Simulation summary

FeNaKO3 (#15) by r²SCAN+U => distance to the next valence band of its spin 0.22 eV
CoAg3Na3Cl8 (#166) by r²SCAN+U => distance to the next valence band of its spin 0.00 eV
C12H16Br2CuN4O2 (#2) by r²SCAN+rVV10 => distance to the next valence band of its spin 0.13 eV
GaMnSr2O5 (#69) by r²SCAN+U => distance to the next valence band of its spin 0.10 eV
MnBaSi2S6 (#15) by r2SCAN => distance to the next valence band of its spin 0.00 eV
MnAgNaCl6 (#5) by r²SCAN+U+rVV10 => distance to the next valence band of its spin 0.02 eV
FeAsO4 (ferric arsenate) (#74) by r²SCAN+U => distance to the next valence band of its spin 0.00 eV
CsK2CeI6 (R3) by r²SCAN+U => distance to the next valence band of its spin 0.64 eV, distance to the valence top of the other spin 0.65 eV
Sc2CeRb3Te6 (#12) by r²SCAN+rVV10 => distance to the next valence band of its spin 0.66 eV, distance to the valence top of the other spin 0.61 eV
CoCaN3 (#12) by r2SCAN => distance to the next valence band of its spin 0.07 eV
Ra2VS4 (P21/m) by r²SCAN+rVV10 => distance to the next valence band of its spin 0.00 eV
In2CeRbBr6 (#146) by r²SCAN+U => distance to the next valence band of its spin 0.13 eV, distance to the valence top of the other spin 0.13 eV